Simulation summary

r²SCAN+rVV10 run on W(100) [Im-3m]/SiO2(001) [I-42d] interface finished: minimum interfacial distance = 2.06 angstrom, interface dipole potential step ΔV = -2.14 eV